Calculated properties

Bi2O2BrI, sheet / HSE06 hybrid DFT / calculated max. energy gap near E_F: 2.274 eV / calculated HOMO-LUMO gap: 2.274 eV